Simulation summary

Crystal; Symmetry; Case; Method; Reflectance at 589 nm [%]; Refractive index at 589 nm; Extinction coefficient at 589 nm; Refractive index at 193 nm; Extinction coefficient at 193 nm
In5BAs6; No. 6; +2% biaxial strain in the (001) plane, other dimensions held; DFT-r2SCAN; 37.48; 3.733; 1.217; 1.181; 2.399